PBE0-D3(BJ)//ωB97X-D3(BJ) predicts that the dissociation of MoH2F into MoHF and H in the gas phase (remark: not checked against measurements) has a BDE(0 K) of 2.47 eV.
DFT-LDA gives boron-doped wurtzite Al0.67Sc0.33N (8.33% of cation sites) (biaxially strained (-1%) (0001) film, single Al28Sc16B4N48 SQS, coherent polarization reversal through the layered hexagonal phase) a Ps along c (ΔP/2) of 103.3 μC/cm2.